We ran DFT-r2SCAN on intermetallic Hf4Fe5Al (No. 123) and found that its reflectance at 450 nm is 48 %, its reflectance at 550 nm is 50 %, its reflectance at 633 nm is 50 % and its reflectance at 650 nm is 51 %.

We ran DFT-r2SCAN on cesium nickel hafnium sulfide (CsNiHfS3) (No. 2) and found that its magnetic transition temperature (MFA) is 611 K, its Curie–Weiss temperature is 403 K, its spin-wave bandwidth is 687 meV, its fastest spin-wave speed is 40 km s⁻¹ and its minimum spin-wave velocity is 2.2 km s⁻¹.